Computed values

Within r2SCAN+rVV10, GeSbTe glass (atomic ratio Ge:Sb:Te = 23:42:35) (remark: a learned potential made the glass) is found to have a material density of 5.83 g/cm3. GeSeS glass (atomic ratio Ge:Se:S = 28:38:34) was studied in r2SCAN+rVV10 (remark: a learned potential made the glass), where its material density equals 3.372 g/cm3, its Young modulus equals 13.429 GPa, its mean number of nearest neighbours equals 2.557, its average nearest-neighbor bond length equals 2.299 Å and its energy of formation equals -0.197 eV per atom. Within a learned potential, amorphous Al50Si29Ta21 oxide is found to have a mass density ρm of 3.753 g/cm3, an atomic number density ρ0 of 72.225 atoms/nm³ and a mean cation co-ordination number of 4.423. Within a learned potential, Si–Ti–O–N glass (33.9 at.% Si, 2.9 at.% Ti, 42.3 at.% O and 20.9 at.% N) is found to have a mass density ρm of 2.632 g/cm3, an atomic number density ρ0 of 76.883 atoms/nm³ and a mean cation co-ordination number of 4.051.